Computed values

r2SCAN+rVV10 gives RbMg2PuCl8 (P-1) an atomic volume of 28 Å³ per atom.

DFT (r2SCAN) gives HgCo$_2$S$_4$ (Fd$\bar{3}$m) a nearest-neighbour Co–S distance of 2.28 angstrom and a nearest-neighbour Hg–S distance of 2.48 angstrom.

DFT (r2SCAN) predicts that SrAl$_2$TeO$_6$ (C2/c) has an electron DOS mass m$_{de}$ of 3.8 m_e, a N$_c$ at 300 K of 1.8e+20 cm^-3, an energy distance from the lowest conduction band to the next of 0.12 eV, a hole effective mass m$_h$* of 5.7 m_e, a m$_h$* (DOS) of 12 m_e and an effective density of states in the valence band at 300 K of 1.1e+21 cm^-3.

hybrid DFT (HSE06) predicts that CsNdS$_4$ (P4/nbm) (remark: 4f levels left out) has a calculated smallest valence-to-conduction band separation at the same k-point of 2.30 eV.

DFT (r2SCAN) predicts that ScZr$_2$NiIr$_2$Al$_3$ (Amm2) has an average interband ε₂ between 800 and 2500 nm of 33.

DFT (r2SCAN) predicts that NbPd$_2$Au$_2$ (C2/m) has a worst-axis resistivity scaling figure of merit ρ$_0$ × λ of 24.9 ×10⁻¹⁶ Ω m².

DFT (r2SCAN) gives SrAg$_2$In$_4$ (Pnma) a Fermi-level density of states of 0.31 per eV per atom.

DFT (r2SCAN) predicts that Ta (Im-3m) has an interband contribution to ε$_2$ at 0.5 eV of 3.6, an interband contribution to ε$_2$ at 0.75 eV of 3.7, an interband contribution to ε$_2$ at 1 eV of 5.0, an interband contribution to ε$_2$ at 1.25 eV of 6.4, an interband contribution to ε$_2$ at 1.5 eV of 6.5 and an interband contribution to ε$_2$ at 2 eV of 5.3.